monoclinic ordered Ta0.5Nb0.5MoAs4 (Pm, no. 6)
functional: HSE06
theoretical bandgap energy: 0.00 eV

monoclinic ordered CaAl0.75Ga0.25AsO (Cm, no. 8)
functional: MACE-MPA-0+D3(BJ) (machine-learned potential)
bulk modulus: 75 GPa

tetragonal NbZn6Zr (P4/mmm, no. 123), neutral Zn vacancy (VZn) (next to 4 Nb and 8 Zn), 32-atom cell, from the pure elements
functional: r²SCAN
defect formation enthalpy ΔHf: 2.38 eV

tetragonal CoMn2Zn (P4mm, no. 99)
functional: HISS
magnetic moment: 2.25 μB per atom